First-principles data

Task: estimate the evGW0@r²SCAN result for Co8P8Te5Se3 (P1) (-2% biaxial strain in the (001) plane).
Answer: calculated smallest valence-to-conduction band gap at the same k-point 1.262 eV

Task: estimate the HSE06 result for NaLi2Y3S6 (C2/m).
Answer: calculated smallest valence-to-conduction band gap at the same k-point 3.512 eV, shear modulus (VRH average) 30.42 GPa, E_VRH 75.64 GPa, Poisson's ratio (Voigt–Reuss–Hill average) 0.243, longitudinal sound velocity vl (polycrystalline) 5.254 km s⁻¹ and S-wave velocity of the polycrystalline material 3.061 km s⁻¹